amorphous InGaZnO4, O atom (bonded to 1 In, 2 Ga and 1 Zn; 3.89 Å from the defect) at interstitial H (charge -1; as H on metal; nearest metals Ga at 1.8 Å, In at 2.0 Å, Ga at 2.9 Å, In at 2.9 Å and In at 3.0 Å)
functional: HSE06 on r2SCAN geometries
remark: such values missed their lab check; a learned potential made the glass; usually not the lowest form at this charge
¹⁷O quadrupolar coupling constant C_Q: 3.45 MHz

amorphous In-Ga-Zn oxide (In:Ga:Zn = 3:1:1), O atom (bonded to 1 In, 1 Ga and 1 Zn; 3.15 Å from the defect) at an O vacancy holding two H (charge +2; as one H on metal and a hydroxyl; the missing O was bonded to 2 In and 2 Zn; nearest metals In at 2.0 Å, Zn at 2.2 Å, In at 2.4 Å, Zn at 2.7 Å and Zn at 3.1 Å)
functional: LAK on r2SCAN geometries
remark: such values missed their lab check; a learned potential made the glass
¹⁷O quadrupolar coupling constant C_Q: 3.81 MHz

amorphous oxide with a metal composition of In:Ga:Zn = 1:1:4, O atom (neighbours Ga at 1.90 Å (which has 4 O), Zn at 2.02 Å (5 O), Zn at 2.07 Å (4 O), Zn at 2.10 Å (5 O); 3.96 Å from the defect) at an O vacancy (charge 0; the missing O was bonded to 1 In, 1 Ga and 1 Zn; nearest metals Ga at 1.4 Å, Zn at 1.5 Å, In at 2.8 Å, Ga at 3.3 Å and Zn at 3.5 Å)
functional: LAK on r2SCAN geometries
remark: such values missed their lab check; a learned potential made the glass
¹⁷O quadrupolar coupling constant C_Q: 2.00 MHz
quadrupole asymmetry parameter η: 0.67

amorphous oxide with a metal composition of In:Ga:Zn = 2:3:1, O atom (bonded to 2 In and 1 Ga; 3.43 Å from the defect) at interstitial H (charge +1; as a hydroxyl; nearest metals Ga at 2.6 Å, In at 2.6 Å, Ga at 2.7 Å, In at 2.8 Å and In at 3.0 Å)
functional: LAK on r2SCAN geometries
remark: such values missed their lab check; a learned potential made the glass
¹⁷O quadrupolar coupling constant C_Q: 4.75 MHz